## Ag3Fe5NiPt [Pmm2, no. 25]
r2SCAN meta-GGA results
remark: doubtful: it includes the strain energy of another functional's geometry
E_mix (ref. Fe5Pt4Ni and Fe5Ag4Ni, both Pmmm): -6.370 meV per atom

## Fe5Ag2Pt2Ni [Pmm2]
r2SCAN meta-GGA results
remark: doubtful: it includes the strain energy of another functional's geometry
E_mix (ref. Fe5Pt4Ni and Fe5Ag4Ni, both Pmmm): -18.5 meV per atom